Simulation summary

1. YScPt4Al2 in P-6m2, neutral Al-on-Y antisite, 32-atom cell, from the pure elements: r2SCAN+SOC (remark: doubtful: it includes the strain energy of another functional's geometry) ΔEf 1.87 eV
2. rhombohedral Sc2BiTe in R-3m, #166, neutral point defect V_Te, 28-atom cell, from the pure elements: PET-OMAD-S (machine-learned potential) ΔEf 3.91 eV